Ta2SrRb2O7 (I4/mmm)
functional: r²SCAN
total magnetic moment per atom: 0.00 μ_B/atom

Ni7O8 (Fm-3m)
functional: HSE
total magnetic moment per atom: 0.00 μ_B/atom

Ga2InOs (Pmn2_1)
functional: r²SCAN
total magnetic moment per atom: 0.00 μ_B/atom

SnPbF8 (Cmmm)
functional: optB86b-vdW
total magnetic moment per atom: 0.00 μ_B/atom